First-principles data

formula, case, theory, remark, result
interstitial Co in amorphous As2Se3, "charge +1, mean over cells", DFT-r2SCAN, a learned potential made the glass, Bader net charge qB of Co at the top of the migration barrier 0.57 e; net spin moment at the migration saddle point 1 Bohr magnetons; dNN(Co) at the migration transition state 2.33 Å; strain energy of the glass at the transition state of migration 2.24 eV
pristine Co(0001), "surface Co atom (bonded to 9 Co, and to Cl of the adsorbate; 0.1 Å above the adsorbate-free surface's top heavy atom; one of 9 alike) beside reacted PCl3 (split into P (on Co) and 3 × Cl (on Co)), coverage 1.19 per nm²", r²SCAN on r²SCAN+rVV10 geometries, other products may be lower, "atoms-in-molecules (AIM) charge on Co in the ground state 0.13 e; Q_Bader of Co (final state, incl. core-hole charge) 0.01 e; ground-state μ_spin(Co) 1.84 Bohr magnetons; site-resolved Co spin moment after core-hole creation 0.52 Bohr magnetons; range of initial-state Co 2p3/2 core-level shifts among like atoms (max − min) 0.10 eV"
"bare CoSi2(111), ending in a Si-Co-Si trilayer", "surface Co atom (bonded to 7 Si, and to Hf of the adsorbate; 0.5 Å below the adsorbate-free surface's top heavy atom) beside intact adsorbed HfI4, coverage 0.91 per nm²", r²SCAN on r²SCAN+rVV10 geometries, "at best metastable, as a reacted form is lower", "atoms-in-molecules (AIM) charge on Co in the ground state -1.23 e; Q_Bader of Co (final state, incl. core-hole charge) -0.91 e"
interstitial Co in amorphous GeO2, "charge 0, mean over cells", DFT-r2SCAN, a learned potential made the glass; charge or spin leaves the guest in some cells, Bader net charge qB of Co at the top of the migration barrier 0.96 e; net spin moment at the migration saddle point 3 Bohr magnetons; dNN(Co) at the migration transition state 1.95 Å; strain energy of the glass at the transition state of migration 3.27 eV
interstitial Co in amorphous HfAl2O5, "charge +3, mean over cells' lowest sites", DFT-r2SCAN, a learned potential made the glass, q_Bader(Co) 1.60 e; total spin moment M_tot 4 Bohr magnetons
pristine Ir(111), "Co atom (in C11H10Co2O5; bonded to 5 C and Co) of the adsorbed product of the step CCTBA → CO* + C11H10Co2O5* (CCTBA dissociates at its Co-C bond), coverage 0.98 per nm²", r²SCAN on r²SCAN+rVV10 geometries, the product may have lower forms, atoms-in-molecules (AIM) charge on Co in the ground state 0.57 e
pristine Mo(110), "Co atom (bonded to H and 4 C, and to 3 Mo of the surface) of intact adsorbed dicobalt hexacarbonyl tert-butylacetylene, coverage 0.65 per nm²", r²SCAN on r²SCAN+rVV10 geometries, "partly dissociated, with a bond stretched by over 18%", "atoms-in-molecules (AIM) charge on Co in the ground state 0.43 e; Q_Bader of Co (final state, incl. core-hole charge) 0.31 e; change in adsorbate Bader electron population from the ground state to the core-hole state (overestimates electron transfer) 0.96"